DFT results

Crystal	Space group	System	Functional	Remark	Result
H-passivated Si(001)-(2×1) with −1.5% biaxial in-plane strain	-	reaction H* + H* → H2(g) (recombinative desorption; both atoms leave one Si atom) with both atoms from the first of two neighbouring top atoms that aren't dimerised (SiH-H and SiH-H), 2.29 nm² cell	transition-state theory on ωB97M-V//r2SCAN+rVV10	r2SCAN+rVV10 missed its lab check on barriers; a higher saddle may lie on the way	log10 k (k in s⁻¹) at 400 °C -1.1; log10 k (k in s⁻¹) at 600 °C 2.6; log10 k (k in s⁻¹) at 800 °C 5.0; log10 k (k in s⁻¹) at 1000 °C 6.6
nickel monosilicide	Pnma, orthorhombic	MnP-type structure, axes b < a < c, in biaxial tension in (001), equal strains in the plane, free along its normal	RPBE	not well converged with the k-mesh, so an early peak may not be real	average biaxial true stress at 12% equibiaxial strain 14.0 GPa; average biaxial true stress at 12.7% equibiaxial strain 14.1 GPa; average biaxial true stress at 13% equibiaxial strain 14.1 GPa; average biaxial true stress at 13.5% equibiaxial strain 13.8 GPa; average biaxial true stress at 14% equibiaxial strain 12.1 GPa
P42/nmc tetragonal HfO₂:N (3.12% of anion sites) with charge-compensating V_O (1.56% of O sites)	-	clamped to the polar phase's (111) plane at -2% biaxial strain, in its own lowest orientation, Hf32O61N2 cell	r2SCAN+rVV10	the tetragonal cell is distorted, and is tetragonal only on average	average volume per cation 33.14 Å^3; average in-plane normal stress, (σ1 + σ2)/2, tension positive -0.9 GPa
the gas-phase dissociative electron attachment e⁻ + InCl2(NEt2) → InCl(NEt2) + Cl⁻	-	-	PBE0-D3(BJ)//ωB97X-D3(BJ)	not checked against measurements	reaction threshold energy from thermochemistry at 0 K 0.06 eV
isolated neutral Al–Rb atom pair	-	lowest electronic state found, head-on collision, by centre-of-mass energy	scalar-relativistic CCSD(T)	not checked against measurements	internuclear separation at closest approach for E = 1000 eV 0.502 Å; internuclear separation at closest approach for E = 3000 eV 0.3268 Å
Hf-doped rutile TiO₂ (1 Hf replacing Ti in 8 formula units)	-	(101) film clamped to the lattice of IrO2, space group P-1, the ideal rutile cell's axes, single domain at 0 K and fixed strain	DFT-PBEsol	the same calculation in r2SCAN+rVV10 missed its lab check; a very soft mode makes the permittivity uncertain normal to the film; for one orientation of the dopants; undoped rutile TiO2 comes out much too soft	smallest principal static dielectric constant εs,min 118; second-largest principal static dielectric constant 146; max. principal static k-value 467
vacancy of B beside an adatom of H in free-standing monolayer h-BN	-	-	r2SCAN+rVV10	an unsure charge correction; such values missed their lab check	trap level Et − Ev (2-/-) 5.24 eV; absolute (-1/-2) transition level (vacuum level = 0) -0.80 eV
an extra Cu atom in amorphous Al2SiO5	-	charge +2, Fermi level at mid-gap, mean over cells' lowest sites	r2SCAN+rVV10 on r2SCAN geometries	not checked against measurements; a learned potential made the glass	solution energy with bulk copper as the reference state 2.70 eV; solution energy with a gas-phase Cu atom as reference -1.43 eV